Simulation summary

According to r2SCAN meta-GGA, tin monocarbide (SnC) [R3m] ((0001) biaxial strain, ε = -0.75%) has a hole effective mass m$_{h}$* harmonically averaged over directions of 0.209 m₀.